DFT results

Crystal; Space group; System; Theory; Remark; Principal ⁴⁷Ti hyperfine value (smallest in size) [MHz]; Principal ⁴⁷Ti hyperfine value (middle in size) [MHz]; Principal ⁴⁷Ti hyperfine value (largest in size) [MHz]; Core-polarization part of the isotropic ⁴⁷Ti hyperfine coupling [MHz]
anatase TiO2; I41/amd; substitutional Cu impurity at the Ti site, charge 0, spin 3/2, about C2v symmetry, nucleus: Ti with 6 O at 1.81 to 2.10 Å, 3.15 Å from the atom with the most spin, mean of 2 alike; DFT-HSE06; "hardly checked against measurements for such a metal; a lower, rearranged state exists"; 1.20; 1.52; 1.73; -0.37
tetragonal TiSrO3; -; Sr vacancy, charge -1, spin 1/2, about C1 symmetry, nucleus: Ti with 6 O at 1.85 to 2.08 Å, 2.08 Å from the atom with the most spin, mean of 2 alike; DFT-HSE06; "this charge is never the stable one; some of the distortion may be the host's own"; 2.92; 3.25; 3.51; -1.16
c-In2O3; -; substitutional Ti impurity at the In site neighboring the O self-interstitial, charge 0, spin 1/2, on the In site with 6 O at a mean 2.19 Å, about C1 symmetry, nucleus: Ti with 7 O at 1.85 to 2.23 Å, part of the defect, 1.85 Å from the atom with the most spin; DFT-HSE06; "transition-metal guests' couplings missed their lab check; this charge is never the stable one; much of the isotropic part may be the PAW potential's error; the orbital term is left out, and may be large"; 3.74; 4.00; 4.26; -2.56
sinoite (Si2N2O); -; substitutional Ti impurity at the Si site, charge -1, spin 1/2, about C1 symmetry, nucleus: Ti with 1 O at 1.84 Å and 3 N at 1.95 to 1.97 Å, part of the defect and with the most spin; DFT-HSE06; "transition-metal guests' couplings missed their lab check; much of the isotropic part may be the PAW potential's error; the orbital term is left out, and may be large"; 11.3; 28.8; 66.5; 56.8